[GGA-PBEsol] AlNi2Y (P63/mmc, #194): K0 = 99 GPa
[HSE] Al2InNAs2 (Cm, #8): K0 = 91 GPa
[DFT-LDA] Al2CS (P-4m2, #115): K0 = 121 GPa
[MACE-MPA-0 (machine-learned potential)] Pt2P3N (P21, #4): K0 = 143 GPa
[HSE06+D3(BJ)] TaPdTe3S (P3m1): K0 = 55 GPa
[GGA-PBEsol] Zn3La2Ca (P4/mmm, #123): K0 = 45 GPa
[GGA-PBEsol] YSrO4 (Cm, #8): K0 = 84 GPa
[HSE] Al2Pt5Y (I4/mmm, #139): K0 = 189 GPa
[SevenNet-l3i5 (machine-learned potential)] K6OTe2 (Fm-3m, #225): K0 = 14 GPa
[PET-OMAD-S (machine-learned potential)] PbCd2Se2S2 (Fmm2, #42): K0 = 26 GPa
[GGA-PBEsol] PdIrCa (Imma, #74): K0 = 145 GPa
[PET-OMat-S (machine-learned potential)] In3RhPd5Gd3 (Imm2, #44): K0 = 98 GPa